[r²SCAN+rVV10 with HSE06 band edges] P21/c La2SiO5(010) on F-43m BP(110): hole barrier from the film into the substrate = -2.29 eV, electron barrier from the substrate into the film = 2.00 eV
[r²SCAN+rVV10 with HSE06 band edges] P4/nmm SnO(001) on Fm-3m MgO(100): hole barrier from the film into the substrate = 1.91 eV, electron barrier from the substrate into the film = -4.54 eV
[r²SCAN+rVV10 with HSE06 band edges] R-3c Ga2O3(0001) on Pnnm RuP2(010): hole barrier from the film into the substrate = -3.46 eV, electron barrier from the substrate into the film = 0.12 eV
[r²SCAN+rVV10 with HSE06 band edges] Pbca PdSe2(001) with a Pnma Sb2S3(100) overlayer: hole barrier from the film into the substrate = -0.75 eV
[r²SCAN+rVV10 with dielectric-dependent hybrid r²SCAN band edges] F-43m CuI(100) on F-43m InAs(100), fit 3 (remark: not checked against measurements): hole barrier from the film into the substrate = 0.11 eV, electron barrier from the substrate into the film = 2.76 eV
[r²SCAN+rVV10 with dielectric-dependent hybrid r²SCAN band edges] F-43m InP(110) on I-42d CuInSe2(110): hole barrier from the film into the substrate = -0.24 eV
[r²SCAN+rVV10 with HSE06 band edges] P21/m ZrS3(001) with an I41/amd TiO2(101) overlayer: hole barrier from the film into the substrate = -1.51 eV, electron barrier from the substrate into the film = 0.12 eV
[r²SCAN+rVV10 with HSE06 band edges] P63/mmc WS2(0001) on F-43m InSb(111)A: hole barrier from the film into the substrate = -0.96 eV, electron barrier from the substrate into the film = 0.45 eV